Task: estimate the MACE-MPA-0 (machine-learned potential) result for Cd₂AgAu (Pmm2) (remark: without LO-TO splitting).
Answer: highest zone-center phonon 138 cm⁻¹

Q: What does PBE+D3(BJ) give for PbGeP₂ (P3m1) (remark: without LO-TO splitting)?
A: The highest zone-center phonon is 408 cm⁻¹.